First-principles data

amorphous InGaZnO4 generated with a cooling rate of 3 K/ps, O atom (bonded to 1 Ga and 2 Zn at 1.85 to 2.07 Å), pristine structure from quench run 5
functional: r2SCAN with semicore states
remark: such values missed their lab check; a learned potential made the glass
¹⁷O C_Q: 4.72 MHz